## Sn₃Ge₃S₄Se₈, freestanding sheet
DFT (PBEsol) results
remark: doubtful: the reference from which the result counts may be unsound
ΔE_mix vs. isostructural 2D Sn₃S₂Se₄ and 2D Ge₃S₂Se₄: 20.42 meV/atom